the reaction SiBr2CH3* → SiBrCH3* + Br* on Mo/Si-terminated tetragonal MoSi2(110)
functional: optB88-vdW//rev-vdW-DF2
remark: the same calculation in rev-vdW-DF2 missed its lab check; no saddle, and the path may rise further
energy of the proposed path's top above the adsorbed reactant: 0.11 eV

the reaction Ru(chd)(CO)2* → Ru(chd)(CO)* + CO* on Al/Ru-terminated RuAl(110), chd: 1,3-cyclohexadiene
functional: optB88-vdW//rev-vdW-DF2
remark: the same calculation in rev-vdW-DF2 missed its lab check; no saddle was found on the path
energy of the proposed path's top above the adsorbed reactant: 0.18 eV

Al(iPr-amd)(C2H5)2(ads) → Al(C2H5)2(ads) + iPr-amd(ads) on Ni2Al3(10-11) with Al termination, iPr-amd: N,N'-diisopropylacetamidinate
functional: RPBE//rev-vdW-DF2
remark: no saddle was found on the path; the reactant is unbound in this method, so this means little
energy of the proposed path's top above the adsorbed reactant: 0.38 eV

SiH2SiH* → SiH2* + SiH* on Co/Si-terminated CoSi2(110)
functional: r2SCAN+rVV10//rev-vdW-DF2
remark: the same calculation in rev-vdW-DF2 missed its lab check; the barrier may be far too high, as the path may not begin at the reactant's lowest pose; no saddle, as the path falls straight to the products
energy of the proposed path's top above the adsorbed reactant: 0.86 eV